Relaxed structures from a DFT study of interstitial H at the Σ3 (111)[1-10] symmetric tilt grain boundary in diamond-cubic Si

They can include metastable forms and reference structures, such as a clean host or a free molecule. Learned potentials proposed many of the starting structures, and made any amorphous part.

A periodic cell (HSi180, charge +1), relaxed in r2SCAN:
181
Lattice="11.549 0 0 5.7745 10.0017 0 0 0 31.4711" pbc="T T T"
Si 3.851 1.128 1.182
Si 7.701 1.128 1.183
Si 11.551 1.128 1.182
Si 5.776 4.462 1.182
Si 9.626 4.462 1.182
Si 13.476 4.463 1.18
Si 7.701 7.796 1.182
Si 11.551 7.796 1.182
Si 15.401 7.796 1.182
Si 1.927 0.017 1.968
Si 5.776 0.017 1.968
Si 9.626 0.017 1.967
Si 3.852 3.351 1.967
Si 7.702 3.351 1.967
Si 11.553 3.352 1.965
Si 5.777 6.685 1.968
Si 9.626 6.685 1.968
Si 13.476 6.685 1.967
Si 1.929 0.018 4.322
Si 5.779 0.018 4.322
Si 9.629 0.018 4.321
Si 3.855 3.353 4.32
Si 7.704 3.353 4.321
Si 11.556 3.354 4.318
Si 5.779 6.686 4.322
Si 9.628 6.686 4.322
Si 13.479 6.686 4.321
Si 1.931 2.241 5.102
Si 5.779 2.241 5.102
Si 9.633 2.243 5.097
Si 3.855 5.575 5.104
Si 7.704 5.575 5.104
Si 11.554 5.576 5.102
Si 5.779 8.909 5.104
Si 9.629 8.909 5.104
Si 13.478 8.908 5.103
Si 1.933 2.244 7.458
Si 5.782 2.244 7.459
Si 9.641 2.248 7.451
Si 3.856 5.576 7.46
Si 7.706 5.575 7.46
Si 11.557 5.577 7.459
Si 5.78 8.911 7.46
Si 9.629 8.909 7.461
Si 13.482 8.909 7.459
Si 3.857 1.131 8.242
Si 7.716 1.136 8.222
Si 11.56 1.132 8.241
Si 5.781 4.466 8.244
Si 9.633 4.467 8.242
Si 13.481 4.465 8.243
Si 7.704 7.798 8.242
Si 11.555 7.799 8.243
Si 15.406 7.798 8.244
Si 3.851 1.144 10.6
Si 11.563 1.138 10.598
Si 7.741 1.151 10.574
Si 5.782 4.467 10.601
Si 9.639 4.467 10.599
Si 13.479 4.465 10.6
Si 7.698 7.794 10.598
Si 11.563 7.787 10.602
Si 15.408 7.798 10.601
Si 5.803 0.032 11.312
Si 1.934 0.012 11.377
Si 9.644 0.019 11.384
Si 3.856 3.361 11.387
Si 7.71 3.364 11.384
Si 11.559 3.356 11.396
Si 5.778 6.685 11.393
Si 9.624 6.692 11.381
Si 13.487 6.684 11.388
Si 6.11 0.207 13.618
Si 1.868 0.045 13.729
Si 9.665 0.035 13.739
Si 3.841 3.355 13.739
Si 7.728 3.361 13.74
Si 9.607 6.611 13.733
Si 5.766 6.678 13.746
Si 13.472 6.679 13.739
Si 11.559 3.359 13.752
H 10.646 9.408 14.204
Si 1.929 2.248 14.565
Si 9.64 2.247 14.556
Si 5.79 2.314 14.563
Si 3.843 5.572 14.55
Si 7.676 5.557 14.56
Si 11.555 5.576 14.565
Si 5.767 8.893 14.559
Si 13.562 8.888 14.56
Si 9.308 8.722 14.679
Si 1.919 2.235 16.939
Si 5.769 2.234 16.935
Si 9.622 2.236 16.931
Si 3.842 5.568 16.926
Si 7.683 5.556 16.936
Si 11.543 5.57 16.938
Si 5.755 8.9 16.936
Si 13.469 8.904 16.932
Si 9.573 8.876 17.013
Si 5.759 0.006 17.698
Si 9.612 0.018 17.726
Si 3.842 3.348 17.721
Si 7.695 3.337 17.727
Si 11.543 3.347 17.726
Si 5.763 6.677 17.723
Si 13.469 6.679 17.72
Si 1.884 0.021 17.751
Si 9.608 6.645 17.751
Si 1.905 0.013 20.1
Si 5.757 0.005 20.064
Si 9.614 0.011 20.081
Si 3.844 3.345 20.077
Si 7.69 3.341 20.081
Si 11.542 3.346 20.081
Si 5.764 6.677 20.078
Si 9.612 6.667 20.099
Si 13.467 6.681 20.076
Si 3.839 1.123 20.859
Si 7.684 1.117 20.855
Si 11.532 1.127 20.872
Si 9.615 4.446 20.872
Si 5.767 4.455 20.862
Si 13.468 4.458 20.859
Si 7.686 7.787 20.868
Si 11.54 7.787 20.859
Si 15.39 7.791 20.862
Si 3.843 1.123 23.217
Si 7.688 1.12 23.215
Si 11.538 1.124 23.226
Si 5.768 4.457 23.219
Si 9.617 4.453 23.226
Si 13.469 4.458 23.216
Si 7.691 7.79 23.223
Si 11.542 7.791 23.217
Si 15.392 7.791 23.218
Si 1.918 2.235 23.999
Si 5.767 2.234 24.001
Si 9.612 2.231 24.005
Si 3.844 5.569 24.001
Si 7.692 5.567 24.004
Si 11.543 5.568 23.999
Si 5.766 8.902 24.003
Si 9.617 8.902 24
Si 13.466 8.901 24.001
Si 1.921 2.236 26.356
Si 5.77 2.235 26.357
Si 9.617 2.234 26.36
Si 3.846 5.57 26.357
Si 7.695 5.569 26.359
Si 11.545 5.57 26.356
Si 5.769 8.903 26.359
Si 9.62 8.904 26.357
Si 13.469 8.903 26.357
Si 1.921 0.014 27.138
Si 5.77 0.013 27.139
Si 9.619 0.012 27.141
Si 3.845 3.347 27.138
Si 7.694 3.347 27.141
Si 11.544 3.347 27.136
Si 5.77 6.681 27.14
Si 9.62 6.681 27.138
Si 13.47 6.681 27.138
Si 1.923 0.015 29.492
Si 5.773 0.015 29.493
Si 9.622 0.014 29.494
Si 3.848 3.349 29.492
Si 7.697 3.348 29.494
Si 11.547 3.348 29.491
Si 5.773 6.683 29.493
Si 9.623 6.683 29.492
Si 13.472 6.683 29.492
Si 3.848 1.126 30.278
Si 7.698 1.126 30.279
Si 11.548 1.126 30.278
Si 5.773 4.46 30.279
Si 9.623 4.46 30.278
Si 13.473 4.46 30.276
Si 7.698 7.794 30.278
Si 11.548 7.794 30.278
Si 15.397 7.794 30.279

A periodic cell (HSi180, charge +1), relaxed in r2SCAN:
181
Lattice="11.549 0 0 5.7745 10.0017 0 0 0 31.4711" pbc="T T T"
Si 4.001 1.029 1.188
Si 7.85 1.029 1.186
Si 11.7 1.029 1.187
Si 5.926 4.362 1.188
Si 9.776 4.362 1.188
Si 13.625 4.362 1.187
Si 7.851 7.696 1.188
Si 11.7 7.696 1.188
Si 15.55 7.696 1.188
Si 4.001 3.251 1.973
Si 7.85 3.251 1.972
Si 11.7 3.251 1.973
Si 5.926 6.585 1.973
Si 9.776 6.585 1.974
Si 13.625 6.585 1.973
Si 7.85 9.919 1.973
Si 11.7 9.919 1.972
Si 15.548 9.92 1.971
Si 3.998 3.252 4.328
Si 7.847 3.252 4.326
Si 11.698 3.252 4.327
Si 5.923 6.586 4.327
Si 9.773 6.586 4.328
Si 13.622 6.586 4.327
Si 7.847 9.921 4.327
Si 11.697 9.921 4.326
Si 15.544 9.922 4.324
Si 2.073 2.141 5.109
Si 5.923 2.141 5.109
Si 9.772 2.143 5.108
Si 3.998 5.475 5.109
Si 7.848 5.474 5.108
Si 11.697 5.475 5.11
Si 5.919 8.811 5.102
Si 9.773 8.809 5.108
Si 13.621 8.809 5.107
Si 2.071 2.141 7.465
Si 5.921 2.142 7.466
Si 9.769 2.143 7.464
Si 3.997 5.477 7.465
Si 7.844 5.475 7.465
Si 11.697 5.475 7.467
Si 5.911 8.815 7.456
Si 9.77 8.812 7.465
Si 13.618 8.812 7.463
Si 3.996 1.031 8.25
Si 7.845 1.032 8.249
Si 11.693 1.033 8.248
Si 5.92 4.364 8.25
Si 9.771 4.365 8.248
Si 13.622 4.364 8.248
Si 7.835 7.704 8.228
Si 11.695 7.698 8.247
Si 15.541 7.7 8.247
Si 3.995 1.032 10.606
Si 7.847 1.03 10.605
Si 11.688 1.033 10.604
Si 5.918 4.364 10.606
Si 9.763 4.352 10.608
Si 13.628 4.36 10.604
Si 7.811 7.717 10.58
Si 11.701 7.711 10.606
Si 15.539 7.705 10.603
Si 9.75 6.598 11.318
Si 7.839 3.25 11.393
Si 3.999 3.251 11.398
Si 11.702 3.258 11.386
Si 5.908 6.586 11.389
Si 13.618 6.58 11.383
Si 7.841 9.931 11.389
Si 11.695 9.928 11.393
Si 15.542 9.923 11.402
Si 9.441 6.773 13.623
Si 7.853 3.244 13.744
Si 11.719 3.176 13.739
Si 5.885 6.602 13.745
Si 13.682 6.612 13.736
Si 7.822 9.928 13.744
Si 11.709 9.922 13.744
Si 4.01 3.243 13.752
Si 15.541 9.926 13.758
H 10.674 5.981 14.235
Si 2.101 2.123 14.565
Si 5.933 2.136 14.556
Si 9.77 2.142 14.571
Si 4.009 5.458 14.565
Si 7.762 5.453 14.565
Si 5.911 8.813 14.562
Si 13.622 8.815 14.571
Si 9.76 8.88 14.567
Si 12.017 5.287 14.685
Si 2.095 2.121 16.942
Si 5.936 2.133 16.931
Si 9.784 2.135 16.944
Si 4.024 5.465 16.942
Si 7.859 5.469 16.937
Si 5.931 8.803 16.937
Si 9.784 8.8 16.939
Si 13.634 8.802 16.944
Si 11.756 5.44 17.019
Si 4.015 3.242 17.729
Si 7.858 3.244 17.726
Si 5.942 6.584 17.732
Si 9.795 6.572 17.703
Si 7.858 9.903 17.732
Si 11.71 9.914 17.726
Si 15.559 9.913 17.731
Si 11.719 3.209 17.757
Si 13.67 6.588 17.758
Si 4.015 3.242 20.084
Si 7.861 3.246 20.081
Si 11.716 3.232 20.105
Si 5.94 6.578 20.086
Si 9.796 6.572 20.069
Si 13.648 6.58 20.106
Si 7.863 9.908 20.086
Si 11.71 9.912 20.081
Si 15.56 9.912 20.086
Si 4.012 1.02 20.867
Si 7.86 1.022 20.864
Si 11.713 1.011 20.878
Si 5.937 4.356 20.868
Si 9.788 4.352 20.865
Si 13.641 4.352 20.873
Si 7.87 7.684 20.861
Si 11.714 7.689 20.865
Si 15.57 7.694 20.878
Si 4.011 1.022 23.224
Si 7.859 1.023 23.221
Si 11.711 1.018 23.231
Si 5.936 4.356 23.224
Si 9.786 4.357 23.222
Si 13.637 4.355 23.229
Si 7.866 7.687 23.22
Si 11.71 7.69 23.222
Si 15.564 7.692 23.231
Si 2.087 2.132 24.009
Si 5.935 2.134 24.006
Si 9.785 2.133 24.005
Si 4.012 5.468 24.009
Si 7.861 5.466 24.006
Si 11.71 5.468 24.006
Si 5.941 8.798 24.01
Si 9.786 8.801 24.006
Si 13.635 8.802 24.005
Si 2.084 2.135 26.365
Si 5.933 2.136 26.363
Si 9.782 2.136 26.361
Si 4.009 5.469 26.365
Si 7.859 5.469 26.363
Si 11.708 5.47 26.362
Si 5.936 8.802 26.365
Si 9.783 8.803 26.363
Si 13.632 8.804 26.361
Si 4.008 3.247 27.145
Si 7.857 3.247 27.144
Si 11.707 3.247 27.144
Si 5.934 6.58 27.146
Si 9.783 6.581 27.144
Si 13.632 6.581 27.144
Si 7.859 9.915 27.146
Si 11.707 9.915 27.144
Si 15.558 9.914 27.142
Si 4.005 3.249 29.499
Si 7.855 3.249 29.498
Si 11.704 3.249 29.498
Si 5.93 6.582 29.5
Si 9.78 6.583 29.499
Si 13.629 6.583 29.498
Si 7.855 9.916 29.5
Si 11.704 9.916 29.498
Si 15.554 9.916 29.497
Si 4.005 1.027 30.284
Si 7.854 1.026 30.282
Si 11.704 1.026 30.283
Si 5.929 4.36 30.284
Si 9.779 4.36 30.284
Si 13.629 4.36 30.283
Si 7.855 7.694 30.285
Si 11.704 7.694 30.284
Si 15.554 7.694 30.283

A periodic cell (HSi180, charge +1), relaxed in r2SCAN:
181
Lattice="11.549 0 0 5.7745 10.0017 0 0 0 31.4711" pbc="T T T"
Si 3.859 1.106 1.193
Si 7.709 1.105 1.193
Si 11.559 1.106 1.193
Si 5.784 4.44 1.193
Si 9.634 4.44 1.193
Si 13.483 4.44 1.193
Si 7.709 7.775 1.193
Si 11.56 7.775 1.193
Si 15.408 7.775 1.193
Si 3.859 3.329 1.978
Si 7.709 3.328 1.975
Si 11.559 3.329 1.978
Si 5.783 6.663 1.975
Si 9.635 6.663 1.975
Si 13.484 6.663 1.978
Si 7.709 9.997 1.978
Si 11.559 9.997 1.978
Si 15.408 9.997 1.978
Si 3.859 3.329 4.332
Si 7.709 3.327 4.327
Si 11.558 3.329 4.332
Si 5.782 6.663 4.327
Si 9.635 6.664 4.327
Si 13.483 6.663 4.331
Si 7.709 9.997 4.332
Si 11.559 9.996 4.331
Si 15.407 9.996 4.331
Si 1.934 2.218 5.113
Si 5.784 2.217 5.11
Si 9.633 2.217 5.111
Si 3.859 5.552 5.111
Si 7.709 5.551 5.099
Si 11.558 5.552 5.11
Si 5.783 8.885 5.111
Si 9.634 8.885 5.11
Si 13.483 8.885 5.114
Si 1.934 2.217 7.468
Si 5.786 2.217 7.466
Si 9.631 2.218 7.465
Si 3.859 5.553 7.466
Si 7.708 5.551 7.45
Si 11.557 5.553 7.465
Si 5.782 8.884 7.466
Si 9.634 8.883 7.465
Si 13.483 8.885 7.47
Si 3.861 1.105 8.245
Si 11.556 1.105 8.245
Si 5.788 4.443 8.238
Si 9.629 4.443 8.239
Si 13.482 4.442 8.245
Si 7.708 7.769 8.238
Si 7.708 1.106 8.252
Si 11.558 7.774 8.252
Si 15.407 7.774 8.252
Si 3.865 1.102 10.6
Si 7.708 1.107 10.609
Si 11.551 1.102 10.6
Si 5.799 4.449 10.591
Si 9.619 4.449 10.592
Si 13.483 4.448 10.6
Si 7.708 7.756 10.591
Si 11.557 7.774 10.609
Si 15.408 7.774 10.609
Si 7.708 9.98 11.35
Si 3.873 3.337 11.351
Si 7.709 3.327 11.397
Si 11.545 3.336 11.351
Si 5.782 6.664 11.397
Si 9.635 6.663 11.397
Si 13.482 6.666 11.395
Si 11.56 9.995 11.395
Si 15.405 9.995 11.395
Si 3.92 3.364 13.704
Si 11.497 3.364 13.705
Si 7.708 9.926 13.704
Si 7.707 3.333 13.755
Si 5.786 6.661 13.755
Si 9.629 6.661 13.755
Si 13.482 6.668 13.75
Si 11.562 9.994 13.75
Si 15.402 9.994 13.75
Si 1.933 2.218 14.15
Si 5.791 2.208 14.553
Si 9.624 2.208 14.553
Si 3.853 5.564 14.553
Si 7.708 5.552 14.555
Si 11.562 5.564 14.553
Si 5.77 8.884 14.553
Si 9.645 8.884 14.553
Si 13.482 8.886 14.554
H 1.943 2.211 15.742
Si 5.791 2.208 16.931
Si 9.624 2.208 16.931
Si 3.853 5.564 16.931
Si 7.707 5.552 16.929
Si 11.562 5.564 16.931
Si 5.77 8.884 16.931
Si 9.645 8.884 16.931
Si 13.482 8.886 16.93
Si 1.934 2.218 17.335
Si 7.707 3.333 17.728
Si 5.786 6.661 17.728
Si 9.629 6.661 17.729
Si 13.482 6.669 17.733
Si 11.562 9.994 17.734
Si 15.402 9.994 17.733
Si 3.919 3.365 17.78
Si 11.497 3.364 17.779
Si 7.708 9.926 17.78
Si 3.873 3.337 20.133
Si 7.708 3.327 20.087
Si 11.545 3.337 20.133
Si 5.781 6.664 20.087
Si 9.634 6.663 20.087
Si 13.482 6.666 20.089
Si 7.708 9.981 20.134
Si 11.56 9.995 20.089
Si 15.404 9.995 20.089
Si 3.865 1.103 20.884
Si 7.708 1.107 20.875
Si 11.55 1.102 20.884
Si 5.799 4.449 20.893
Si 9.618 4.449 20.891
Si 13.483 4.449 20.884
Si 7.708 7.756 20.892
Si 11.557 7.774 20.875
Si 15.407 7.774 20.875
Si 3.86 1.106 23.239
Si 7.708 1.107 23.231
Si 11.556 1.106 23.239
Si 5.788 4.443 23.246
Si 9.628 4.443 23.245
Si 13.482 4.443 23.239
Si 7.708 7.769 23.245
Si 11.558 7.775 23.231
Si 15.407 7.775 23.231
Si 1.933 2.218 24.016
Si 5.785 2.218 24.018
Si 9.63 2.218 24.018
Si 3.859 5.554 24.018
Si 7.708 5.552 24.034
Si 11.556 5.554 24.018
Si 5.782 8.884 24.018
Si 9.634 8.884 24.018
Si 13.482 8.886 24.014
Si 1.934 2.218 26.371
Si 5.784 2.218 26.373
Si 9.633 2.218 26.373
Si 3.859 5.552 26.373
Si 7.709 5.552 26.384
Si 11.558 5.553 26.373
Si 5.783 8.885 26.373
Si 9.634 8.885 26.373
Si 13.483 8.886 26.37
Si 3.859 3.329 27.152
Si 7.708 3.328 27.157
Si 11.558 3.329 27.152
Si 5.782 6.664 27.157
Si 9.635 6.664 27.157
Si 13.483 6.664 27.153
Si 7.708 9.997 27.152
Si 11.559 9.997 27.153
Si 15.407 9.997 27.153
Si 3.859 3.329 29.506
Si 7.709 3.328 29.509
Si 11.559 3.329 29.506
Si 5.783 6.663 29.509
Si 9.635 6.663 29.509
Si 13.483 6.663 29.506
Si 7.709 9.997 29.506
Si 11.559 9.997 29.506
Si 15.408 9.997 29.506
Si 3.859 1.106 30.29
Si 7.709 1.105 30.291
Si 11.559 1.106 30.29
Si 5.784 4.44 30.291
Si 9.634 4.44 30.291
Si 13.483 4.44 30.29
Si 7.709 7.775 30.291
Si 11.56 7.775 30.291
Si 15.407 7.775 30.291

A periodic cell (HSi180, charge +1), relaxed in r2SCAN:
181
Lattice="11.549 0 0 5.7745 10.0017 0 0 0 31.4711" pbc="T T T"
Si 3.845 1.104 1.182
Si 7.695 1.104 1.182
Si 11.545 1.104 1.181
Si 5.77 4.438 1.182
Si 9.62 4.438 1.181
Si 13.469 4.438 1.182
Si 7.695 7.772 1.181
Si 11.546 7.773 1.179
Si 15.394 7.772 1.182
Si 3.846 3.327 1.967
Si 7.695 3.327 1.967
Si 11.545 3.327 1.967
Si 5.771 6.661 1.967
Si 9.622 6.662 1.965
Si 13.47 6.661 1.966
Si 7.695 9.995 1.967
Si 11.545 9.995 1.966
Si 15.395 9.995 1.967
Si 3.848 3.328 4.322
Si 7.698 3.329 4.321
Si 11.547 3.329 4.321
Si 5.773 6.663 4.321
Si 9.626 6.664 4.318
Si 13.473 6.663 4.32
Si 7.697 9.997 4.321
Si 11.548 9.996 4.32
Si 15.397 9.997 4.322
Si 1.923 2.217 5.104
Si 5.773 2.217 5.102
Si 9.623 2.218 5.103
Si 3.848 5.552 5.102
Si 7.702 5.554 5.096
Si 11.549 5.552 5.101
Si 5.773 8.885 5.103
Si 9.623 8.886 5.102
Si 13.473 8.885 5.103
Si 1.924 2.218 7.461
Si 5.776 2.217 7.459
Si 9.624 2.22 7.459
Si 3.851 5.555 7.458
Si 7.71 5.558 7.45
Si 11.551 5.554 7.457
Si 5.775 8.886 7.459
Si 9.626 8.887 7.458
Si 13.475 8.887 7.46
Si 3.849 1.108 8.243
Si 7.701 1.107 8.244
Si 11.548 1.107 8.241
Si 5.786 4.447 8.221
Si 9.629 4.443 8.241
Si 13.475 4.441 8.241
Si 7.702 7.778 8.242
Si 11.55 7.776 8.243
Si 15.399 7.776 8.244
Si 3.857 1.096 10.602
Si 7.702 1.108 10.6
Si 11.542 1.103 10.598
Si 9.632 4.449 10.597
Si 5.81 4.461 10.573
Si 13.469 4.455 10.6
Si 7.707 7.778 10.599
Si 11.548 7.775 10.599
Si 15.4 7.777 10.6
Si 3.872 3.343 11.312
Si 1.919 0.001 11.38
Si 7.714 3.329 11.383
Si 11.553 3.323 11.376
Si 5.779 6.674 11.384
Si 9.628 6.667 11.396
Si 13.474 6.672 11.387
Si 11.556 9.995 11.387
Si 15.396 9.996 11.392
Si 4.178 3.518 13.618
Si 7.736 3.346 13.738
Si 11.487 3.357 13.729
Si 5.796 6.671 13.739
Si 13.459 6.667 13.738
Si 7.675 9.921 13.733
Si 11.541 9.991 13.738
Si 15.385 9.989 13.746
Si 9.628 6.67 13.752
H 2.95 2.707 14.21
Si 5.858 2.199 14.559
Si 9.612 2.202 14.559
Si 3.858 5.624 14.563
Si 7.709 5.558 14.556
Si 11.547 5.559 14.565
Si 5.744 8.867 14.559
Si 9.624 8.888 14.564
Si 13.461 8.883 14.55
Si 1.603 2.031 14.678
Si 5.763 2.213 16.931
Si 9.598 2.209 16.936
Si 3.837 5.544 16.935
Si 7.69 5.547 16.93
Si 11.537 5.546 16.938
Si 5.752 8.867 16.936
Si 9.612 8.88 16.938
Si 13.46 8.879 16.925
Si 1.866 2.185 17.012
Si 3.827 3.316 17.697
Si 7.681 3.329 17.726
Si 5.764 6.647 17.727
Si 9.612 6.657 17.725
Si 13.46 6.659 17.721
Si 11.538 9.99 17.719
Si 15.381 9.988 17.723
Si 11.502 3.332 17.751
Si 7.677 9.956 17.75
Si 3.826 3.315 20.064
Si 7.683 3.322 20.08
Si 11.523 3.324 20.1
Si 5.759 6.652 20.081
Si 9.611 6.656 20.081
Si 13.461 6.656 20.076
Si 7.68 9.978 20.099
Si 11.536 9.991 20.075
Si 15.382 9.988 20.078
Si 3.834 1.096 20.859
Si 7.684 1.099 20.862
Si 11.53 1.096 20.867
Si 5.753 4.428 20.855
Si 9.601 4.437 20.872
Si 13.457 4.433 20.859
Si 7.684 7.756 20.872
Si 11.536 7.768 20.858
Si 15.384 7.766 20.862
Si 3.836 1.1 23.216
Si 7.686 1.1 23.218
Si 11.534 1.098 23.222
Si 5.756 4.43 23.214
Si 9.607 4.435 23.225
Si 13.461 4.433 23.216
Si 7.685 7.763 23.225
Si 11.537 7.768 23.215
Si 15.386 7.767 23.218
Si 1.912 2.211 24
Si 5.761 2.21 24
Si 9.61 2.211 24.003
Si 3.836 5.545 24
Si 7.681 5.541 24.004
Si 11.536 5.546 23.999
Si 5.761 8.877 24.003
Si 9.612 8.878 23.999
Si 13.461 8.879 24
Si 1.914 2.212 26.356
Si 5.763 2.212 26.357
Si 9.613 2.212 26.358
Si 3.839 5.546 26.357
Si 7.686 5.544 26.359
Si 11.539 5.546 26.355
Si 5.763 8.879 26.358
Si 9.614 8.88 26.355
Si 13.463 8.88 26.357
Si 3.839 3.323 27.138
Si 7.688 3.322 27.14
Si 11.539 3.324 27.137
Si 5.763 6.657 27.14
Si 9.613 6.657 27.136
Si 13.463 6.657 27.138
Si 7.689 9.991 27.137
Si 11.539 9.991 27.138
Si 15.388 9.991 27.139
Si 3.842 3.325 29.492
Si 7.691 3.324 29.494
Si 11.541 3.325 29.492
Si 5.766 6.659 29.494
Si 9.616 6.659 29.491
Si 13.466 6.659 29.492
Si 7.692 9.993 29.492
Si 11.541 9.993 29.492
Si 15.391 9.993 29.493
Si 3.842 1.102 30.278
Si 7.692 1.102 30.278
Si 11.542 1.103 30.277
Si 5.767 4.436 30.279
Si 9.617 4.436 30.277
Si 13.466 4.436 30.278
Si 7.692 7.77 30.277
Si 11.541 7.77 30.276
Si 15.391 7.771 30.278

A periodic cell (HSi180, charge +1), relaxed in r2SCAN:
181
Lattice="11.549 0 0 5.7745 10.0017 0 0 0 31.4711" pbc="T T T"
Si 3.822 1.061 1.137
Si 7.671 1.061 1.137
Si 11.521 1.061 1.137
Si 5.747 4.395 1.137
Si 9.596 4.395 1.137
Si 13.446 4.396 1.138
Si 7.671 7.728 1.135
Si 11.521 7.729 1.137
Si 15.37 7.729 1.137
Si 3.822 3.284 1.922
Si 7.672 3.284 1.923
Si 11.521 3.284 1.923
Si 5.747 6.617 1.922
Si 9.596 6.617 1.922
Si 13.446 6.618 1.923
Si 7.671 9.95 1.92
Si 11.521 9.952 1.923
Si 15.371 9.952 1.923
Si 3.822 3.28 4.276
Si 7.671 3.281 4.277
Si 11.521 3.281 4.277
Si 5.747 6.614 4.275
Si 9.596 6.614 4.276
Si 13.446 6.615 4.277
Si 7.672 9.945 4.274
Si 11.521 9.949 4.277
Si 15.371 9.949 4.277
Si 1.897 2.165 5.052
Si 5.747 2.169 5.059
Si 9.597 2.169 5.059
Si 3.822 5.503 5.057
Si 7.672 5.503 5.059
Si 11.521 5.504 5.058
Si 5.746 8.835 5.057
Si 9.597 8.836 5.058
Si 13.446 8.837 5.059
Si 1.897 2.155 7.406
Si 5.746 2.168 7.415
Si 9.598 2.167 7.415
Si 3.824 5.499 7.414
Si 7.672 5.501 7.415
Si 11.52 5.501 7.415
Si 5.748 8.832 7.413
Si 9.596 8.833 7.414
Si 13.447 8.837 7.417
Si 3.824 1.053 8.198
Si 7.672 1.058 8.197
Si 11.521 1.051 8.196
Si 5.748 4.389 8.199
Si 9.596 4.389 8.199
Si 13.446 4.378 8.177
Si 7.672 7.723 8.199
Si 11.523 7.724 8.198
Si 15.371 7.723 8.197
Si 13.446 4.349 10.528
Si 3.821 1.048 10.555
Si 11.524 1.046 10.553
Si 7.672 1.065 10.553
Si 5.749 4.388 10.556
Si 9.596 4.388 10.556
Si 7.673 7.725 10.555
Si 11.509 7.723 10.558
Si 15.385 7.721 10.555
Si 3.829 3.27 11.339
Si 7.672 3.283 11.348
Si 11.514 3.267 11.339
Si 5.754 6.609 11.342
Si 9.592 6.608 11.343
Si 13.447 6.586 11.267
Si 11.53 9.95 11.336
Si 15.364 9.947 11.332
Si 7.673 9.942 11.351
Si 13.445 6.234 13.574
Si 5.694 0.007 13.689
Si 11.518 3.24 13.694
Si 3.817 3.258 13.695
Si 7.672 3.296 13.702
Si 5.757 6.625 13.694
Si 9.595 6.624 13.694
Si 7.676 9.941 13.707
Si 15.426 9.988 13.685
H 13.353 7.708 14.154
Si 1.898 2.157 14.511
Si 5.746 2.205 14.515
Si 9.589 2.187 14.514
Si 11.463 5.44 14.515
Si 3.881 5.46 14.519
Si 7.676 5.515 14.506
Si 5.755 8.834 14.52
Si 9.599 8.836 14.52
Si 13.446 9.209 14.634
Si 1.898 2.178 16.886
Si 5.742 2.197 16.892
Si 9.602 2.195 16.891
Si 3.822 5.516 16.891
Si 7.673 5.518 16.881
Si 11.523 5.514 16.887
Si 5.748 8.849 16.894
Si 9.598 8.849 16.893
Si 13.447 8.902 16.967
Si 3.814 3.296 17.682
Si 7.672 3.3 17.679
Si 11.53 3.296 17.681
Si 5.75 6.627 17.676
Si 9.596 6.627 17.675
Si 13.446 6.638 17.653
Si 7.673 9.961 17.681
Si 11.497 9.987 17.706
Si 15.397 9.987 17.706
Si 3.82 3.298 20.037
Si 7.672 3.298 20.034
Si 11.524 3.297 20.036
Si 5.747 6.628 20.032
Si 9.598 6.628 20.031
Si 13.446 6.641 20.02
Si 7.672 9.962 20.036
Si 11.514 9.973 20.054
Si 15.379 9.972 20.055
Si 3.814 1.079 20.828
Si 7.672 1.079 20.823
Si 11.53 1.078 20.827
Si 5.747 4.407 20.817
Si 9.598 4.407 20.817
Si 13.446 4.416 20.81
Si 7.673 7.739 20.814
Si 11.52 7.743 20.814
Si 15.373 7.742 20.814
Si 3.819 1.075 23.181
Si 7.672 1.074 23.178
Si 11.525 1.074 23.181
Si 5.747 4.406 23.174
Si 9.597 4.406 23.174
Si 13.446 4.412 23.17
Si 7.672 7.738 23.171
Si 11.522 7.74 23.172
Si 15.37 7.739 23.172
Si 1.897 2.189 23.96
Si 5.746 2.184 23.959
Si 9.597 2.184 23.959
Si 3.822 5.518 23.956
Si 7.672 5.516 23.956
Si 11.521 5.518 23.956
Si 5.747 8.85 23.954
Si 9.596 8.85 23.955
Si 13.446 8.851 23.955
Si 1.897 2.184 26.315
Si 5.746 2.181 26.314
Si 9.597 2.181 26.314
Si 3.822 5.514 26.312
Si 7.671 5.514 26.312
Si 11.521 5.515 26.312
Si 5.747 8.847 26.311
Si 9.596 8.848 26.311
Si 13.446 8.848 26.312
Si 3.822 3.292 27.096
Si 7.671 3.291 27.095
Si 11.52 3.292 27.096
Si 5.747 6.625 27.093
Si 9.596 6.625 27.093
Si 13.446 6.625 27.094
Si 7.671 9.96 27.092
Si 11.521 9.959 27.093
Si 15.371 9.959 27.093
Si 3.822 3.289 29.45
Si 7.672 3.288 29.449
Si 11.521 3.289 29.449
Si 5.746 6.622 29.448
Si 9.596 6.622 29.448
Si 13.446 6.622 29.448
Si 7.671 9.956 29.447
Si 11.521 9.956 29.448
Si 15.371 9.956 29.448
Si 3.822 1.065 30.233
Si 7.671 1.065 30.233
Si 11.521 1.065 30.233
Si 5.747 4.399 30.234
Si 9.596 4.399 30.234
Si 13.446 4.399 30.234
Si 7.671 7.733 30.232
Si 11.521 7.733 30.233
Si 15.371 7.733 30.233
